Calculated properties

Task: estimate the HSE06-D3(BJ)//r²SCAN+rVV10 with a CCSD(T) cluster correction result for the etch step (*Ge)GeH2F → *GeF + GeH2(g) (GeH2 leaving) on slab of Ge(111) whose top-layer atoms are each capped with one H (simulation cell of 1.25 nm²) (remark: r2SCAN+rVV10 missed its lab check on desorption).
Answer: reaction energy (products separated) 2.35 eV

Task: estimate the optB88-vdW//rev-vdW-DF2 result for the HCOOH* → CHOH* + O* step on iridium(111) carrying 2.5 preadsorbed N,N'-dimethylacetamidinate (Me-amd) ligands per nm² (1.61 nm² cell, Me-amd: N,N'-dimethylacetamidinate) (remark: not checked against measurements).
Answer: reaction energy with each species adsorbed separately 0.51 eV

Q: What does r²SCAN+rVV10 give for the etch step *AsH2 + *AsH → *As + AsH3(g) (AsH3 forming from AsH2 and a neighbouring AsH; once the site has reacted with 3 HBr) on bare In0.5Ga0.5As(110) (1.46 nm² cell) (remark: not checked against measurements; the alloy is an ordered stand-in; the initial surface may have a lower form; the product's form varies between like surfaces)?
A: The reaction energy (products separated) is 1.87 eV and the ΔE_r with products still adsorbed is 1.01 eV.

Task: estimate the RPBE//rev-vdW-DF2 result for the elementary step CH2CHCH* + * → CH2CCH* + H* on Ni2Al3(10-11) with Al termination (remark: not checked against measurements).
Answer: reaction energy with each species adsorbed separately 0.07 eV

Q: What does ωB97M-V//r²SCAN+rVV10 give for the ligand transfer F* + Al(NMe2)3 → NMe2* + AlF(NMe2)2, which hands NMe2 to a top Li atom (originally bonded to 5 F) on LiF(100) (1.18 nm² cell) (remark: not checked against measurements; a surface atom is also pulled from its site; the product has a lower form)?
A: The energy of reaction between the separated reactants and the separated products is 2.75 eV and the product desorption energy is 2.00 eV.

Task: estimate the RPBE//rev-vdW-DF2 result for the reaction Si2H6* → 2 SiH3* on Si-terminated CoSi2(111) precovered with 0.7 iPr-dad per nm² (1.49 nm² cell, iPr-dad: 1,4-diisopropyl-1,4-diazabutadiene) (remark: not checked against measurements).
Answer: reaction energy with each species adsorbed separately -1.31 eV

Task: estimate the rev-vdW-DF2 on r²SCAN+rVV10 geometries result for the reaction Ge-Se + NH3 → Ge-NH2 + H-Se of one molecule with one Ge-Se bond in amorphous GeSe2 network (lowest-lying among such bonds considered) (remark: the same calculation in r2SCAN+rVV10 missed its lab check on reaction energies; a learned potential made the glass).
Answer: reaction energy ΔE referenced to the isolated molecule and the bare glass, negative if favorable 0.11 eV

Task: estimate the r²SCAN+rVV10//rev-vdW-DF2 result for WO(C2H5)F3* → WO(C2H4)F3* + H* on W(110) (remark: this method puts whole depositions too far uphill).
Answer: reaction energy with each species adsorbed separately -0.98 eV